First-principles data

[ωB97M-V/SMD//B3LYP-D4] the aqueous cleavage of the Mo-O bond of MoO2(OH)-OMoO2OH (a cluster model of MoO3) by HF2⁻, 1 further explicit water, etchant at 1 mol/L, a path on which the metal first binds the new group (remark: this method missed its lab check; includes the metal's uptake of water; the metal may hold too few waters; with so few waters the separated reactants lie too high, so the etchant seems too reactive; forms with a further bridge, which can be much lower, were left out): Gibbs energy ΔG of the post-reactive complex relative to the reactants at infinite separation (25 °C) = -42.3 kJ/mol
[rev-vdW-DF2] SiH3Cl/CO-covered tetragonal WSi2(112) (Si-terminated, 9.6 CO/nm²), cell cross-section 1.24 nm^2 (remark: the surface itself rearranges; the layer rearranges into a lower form than its reference; an adsorbed state may be short-lived; the layer has a lower arrangement that the search missed; the search may have missed a lower arrangement of the layer; may include a further rebuilding of the surface; the layer is metastable): d_max(Si-H) within the adsorbate = 1.50 angstrom, intramolecular Si–Cl bond length of the adsorbed species = 2.07 angstrom
[DFT (r2SCAN)] amorphous oxide of Ga and Zn in the atomic ratio 2:1, Ga atom (with a share of the trapped electrons; neighbours O at 1.93, 1.94 and 1.96 Å; nearest metal Ga at 2.58 Å; 3.93 Å from the defect) at interstitial H (charge -1; as a hydroxyl; nearest metals Ga at 2.5 Å, Zn at 2.5 Å, Zn at 2.5 Å, Ga at 3.0 Å and Ga at 3.0 Å) (remark: not checked against measurements; a learned potential made the glass; metals trap two of the electrons; includes a lasting rearrangement of the glass; without the cell's charged background, about 0.2 eV higher per unit of positive charge; with the core hole its sign may differ): Ga 1s binding energy shift without final-state effects, relative to the Ga average in the defect-free film = 0.43 eV, initial-state chemical shift of the Ga 1s XPS binding energy from the same atom's defect-free value = 0.09 eV
[HSE06 (partly with r2SCAN force constants) + T-matrix and Boltzmann transport] IGZO (R3m), Ba at the In position, ordered model, q = -1, n_def = 1×10²⁰ cm⁻³, without phonon-carrier scattering (remark: the same calculation in r2SCAN missed its lab check on dopants that give free carriers; the defect's scattering is probably a little low; the real, disordered material conducts heat much less well): mean phonon relaxation rate due to defect scattering at 0.5 THz = 0.015 ns⁻¹, mean phonon relaxation rate due to defect scattering at 1 THz = 0.43 ns⁻¹, mean phonon relaxation rate due to defect scattering at 1.5 THz = 4.8 ns⁻¹, mean phonon relaxation rate due to defect scattering at 2 THz = 5.7 ns⁻¹, mean phonon relaxation rate due to defect scattering at 3 THz = 41 ns⁻¹, mean phonon relaxation rate due to defect scattering at 4 THz = 56 ns⁻¹
[ωB97M-V//ωB97X-D3(BJ)] gas-phase dissociation NbF5(py)⁻ → NbF4(py)⁻ + F, py: pyridine (remark: not checked against measurements): 0 K dissociation energy = 5.51 eV
[r2SCAN on HSE06 geometries] hafnium zirconate (Pc), complex formed by a native O interstitial and W at the Hf position, polar orthorhombic phase, Hf and Zr in alternate (001) planes, charge +1, spin 1/2, about C1 symmetry, nucleus: Zr with 8 O at 2.13 to 2.46 Å, 4.4 Å from the atom with the most spin (remark: hardly checked against measurements for such a metal; this charge is never the stable one; the isotropic part is numerically unsure by about 3 MHz; the isotropic part lacks core polarization; in a test radical the isotropic part was over 25% off the all-electron value): isotropic hyperfine parameter a for zirconium-91 = 1.31 MHz
[rev-vdW-DF2] the reaction SiBr3CH3* → SiBr3* + CH3* on Si/Ti-terminated C54-TiSi2(131) (axes a < b < c) (remark: this method missed its lab check; only an estimate, as no saddle converged; further bonds break past the saddle): reaction barrier measured from the adsorbed reactant = 0.51 eV, energy of the activated complex relative to the reactant in the gas phase = -0.65 eV
[DD-RSH-CAM] bixbyite lanthanum sesquioxide, Pd at the La position, 8a site, CN = 6 (O), d_avg = 2.45 Å: ZPL energy for hole capture by the -2 charge state = 3.55 eV, Franck-Condon shift d_FC for capture of a hole by a center of charge -2 = 1.76 eV, ⟨ħω⟩ (h⁺ capture, initial q = -2) = 42 meV, crossing-point barrier for nonradiative multiphonon hole capture by the center in charge state -2 = 0.46 eV, photoluminescence peak energy for radiative recombination of a valence-band hole with the defect in charge state -2 = 1.80 eV, emission FWHM at 300 K for hole capture in charge state -2 = 0.78 eV
[r2SCAN+rVV10] Ru(EtCp)2 adsorbed on Ge(100)-(2×1), with one OH and one H on each dimer, and every OH on the same side of the row, adsorbed as the whole molecule, 0.78 per square nanometre: slab deformation energy = 0.15 eV, adsorbate strain energy (distortion/interaction analysis) = 0.06 eV, interaction energy (E_int) of the distorted fragments, adsorbate and surface = -1.04 eV, nonlocal dispersion contribution to the adsorption energy = -0.59 eV
[HSE06 on r2SCAN geometries] amorphous oxide of Ga and Zn in the atomic ratio 1:2, O atom (bonded to 3 Zn at 1.88 to 1.93 Å), quenched sample no. 4, free of defects (remark: such values missed their lab check; a learned potential made the glass): ¹⁷O quadrupole coupling C_Q (eQV_zz/h) = 5.32 MHz
[B3LYP-D4/C-PCM] Ga–P bond oxidation in Ga(OH)2(H2O)-PH2 (GaP cluster model) by aqueous H2O2, reactants plus 4 explicit H2O, etchant conc. 1 M, multistep oxidative route (remark: this method missed its lab check; the metal has fewer neighbors than in many solids, so may react far more easily than its film; the metal may hold too few waters; ωB97M-V's barriers on metals are below measured ones): G(top) − G(bottom) at 25 °C for the two points that set the ωB97M-V barrier = 84.9 kJ/mol
[hybrid DFT (HSE06)] beta-Ga2O3 (C2/m), Sn on Ga's site next to a vacancy of O, on the Ga site with 6 O neighbours at a mean 2.00 Å and the O site with 4 Ga neighbours at a mean 2.01 Å, net spin 1 μB at charge +2 and 0 μB at charge +1, in a metastable form at charge +2 and +1 (remark: one charge is never the lowest (negative U); the pair isn't bound at some charges; such energies were too low in their lab check): photon energy of vertical emission on electron capture at charge +2, if radiative = 0.56 eV, E_opt (vertical), electron photoionization to the conduction band from charge +1 = 3.02 eV
[RPBE] single niobium adatom on the (110) surface of tungsten with half a monolayer of oxygen ordered (2×1) in threefold hollow sites, allowing chemical reaction with the surface (remark: the same calculation in r2SCAN+rVV10 missed its lab check; it reacts with the surface, and a lower structure may well be missing): energy required to remove the adatom from the surface to vacuum as a free atom = 5.51 eV
[DFT (r2SCAN)] 4H-carborundum (P6_3mc), Al at the C position, k configuration on the C sublattice, M(q = +3) = 2 μ_B, M(q = +2) = 1 μ_B (remark: the spin is unsure; the same atoms are lower as another defect; from an extrapolated curve; such barriers missed their lab check, and real ones can be far lower): height of the crossing point above the initial-state minimum in the configuration coordinate diagram, electron capture at q = +3 = 1.95 eV
[DD-PBE0 on HSE06 geometries] zinc-blende SiGe, Cd at the Si position, an ordered alloy, charge 0, spin 1, about C3v symmetry, nucleus: Si with 4 Ge at 2.36 to 2.41 Å, 2.36 Å from the atom with the most spin, mean of 3 alike (remark: the ground state is unsure; probably depends on the cell's size; the isotropic part lacks core polarization): isotropic hyperfine interaction with the ²⁹Si nucleus = 2.76 MHz, ²⁹Si dipolar hyperfine coupling T (A∥ = a_iso + 2T) = -0.68 MHz
[DD-PBE0 on HSE06 geometries] wurtzite AlN (P63mc), B on Al's site next to Sc on Al's site, charge -1, spin 1/2, about C1 symmetry, nucleus: Al with 4 N at 1.90 to 1.94 Å, 2.84 Å from the atom with the most spin (remark: the isotropic part lacks core polarization): a_iso(²⁷Al) = 24.1 MHz, axial part b of the aluminum-27 hyperfine interaction (A∥ = A_iso + 2b) = 7.91 MHz
[HSE06 (relaxed in HSE06)] a-In-Sn-Zn-O (In:Sn:Zn = 3:1:2) containing an H_i defect, Δμ = 0 relative to ½H2, E_F = CBM, sample 3 with 145 atoms (remark: a learned potential made the glass; the activation energy is too high, to judge by measurements on In-Ga-Zn oxides): ΔE_f(min) + ΔE_m(long-range) for charge state +1 = -0.13 eV
[binary-encounter-Bethe (BEB) theory on G0W0 levels//ωB97X-D3(BJ)] gaseous GeH3(hmds), name: (bis(trimethylsilyl)amino)germane (remark: not checked against measurements): k_iz (Maxwellian, T_e = 2 eV) = 7.4e-16 m³/s, k_iz (Maxwellian, T_e = 3 eV) = 6.5e-15 m³/s, k_iz (Maxwellian, T_e = 5 eV) = 4.5e-14 m³/s, k_iz (Maxwellian, T_e = 10 eV) = 2.4e-13 m³/s
[binary-encounter-Bethe (BEB) theory on G0W0 levels//ωB97X-D3(BJ)] gaseous Pd(allyl)H, name: (allyl)hydridopalladium (remark: not checked against measurements): electron-impact TICS at 10 eV = 0.470 Å², electron-impact TICS at 12 eV = 1.52 Å², electron-impact TICS at 15 eV = 3.45 Å², electron-impact TICS at 20 eV = 6.73 Å², electron-impact TICS at 30 eV = 11.2 Å², electron-impact TICS at 50 eV = 14.7 Å²
[DD-PBE0 on HSE06 geometries] β-trisilicon tetranitride, complex formed by Ti at the Si position and antisite Si on the N sublattice, charge 0, spin 1/2, on the N site with 3 Si at a mean 1.73 Å, about Cs symmetry, nucleus: Si with 3 N at 1.85 to 1.99 Å, part of the defect, 2.64 Å from the atom with the most spin: spin density integrated over the atom's Voronoi cell = 0.011 electrons
[r2SCAN+rVV10] hydroxylated monoclinic HfO2(001), with 7.6 bridging OH per nm², reaction O-H* + O-InMe2* → (O)2InMe* + CH4 (later ligand exchange; following O-H* + InMe3 → O-InMe2* + CH4; the grafted In is bonded to two O of the surface), 1.06 nm² cell: energy of the slab's highest occupied state with respect to vacuum after reaction and desorption of any gaseous byproduct = -6.45 eV, position of the reacted slab's lowest empty electronic state relative to E_vac after release of any product gas = -1.80 eV, outward dipole of the supercell after the reaction and removal of any gaseous by-product, minus that of the pre-reaction surface = 0.26 e Å
[rev-vdW-DF2//r2SCAN+rVV10] trisilylamine adsorbed on chlorinated rutile TiO2(110), with 2.6 terminal Cl and 2.6 bridging Cl per nm², coverage 0.87 per nm², reacted: split into Si2NH7 (unbound) and SiH2Cl (with Cl from the surface, on O), 1 Si-N and 1 Si-H bonds opened and 1 N-H bond formed (remark: not checked against measurements; electrons probably enter the slab's conduction band, so it's sensitive to the cell and method; depends on the slab's thickness; other products may be lower): E_ads for reactive adsorption from the gas phase (negative if exothermic) = -1.90 eV
[DFT (PBEsol)] Zr3Al (Pm-3m), random distribution of Zr on the Al sublattice, 5.8 defects per 100 lattice sites, i.e. 23% of the Al sublattice: closest Al···Al contact = 4.31 angstrom, minimum Al–Zr nearest-neighbor distance = 2.98 angstrom, closest Zr···Zr contact = 2.95 angstrom
[HSE06 on r2SCAN geometries] amorphous oxide of In and Ga in the atomic ratio 1:5, Ga atom (neighbours O at 1.93, 1.97, 1.98 and 2.00 Å; H at 1.62 Å; nearest metal Ga at 2.99 Å; 1.62 Å from the defect) at an O vacancy with one H 3.2 Å away (charge -1; as H on metal; the missing O was bonded to 3 Ga; the metals nearest to the vacant site are Ga at 1.6 Å, In at 1.8 Å, Ga at 2.1 Å, Ga at 3.1 Å and Ga at 3.4 Å) (remark: such values missed their lab check; a learned potential made the glass; metals trap two of the electrons, and in HSE06 such forms are almost never as stable as charge +1): C_Q (e²qQ/h) of ⁷¹Ga = -9.0 MHz, η (EFG) = 0.42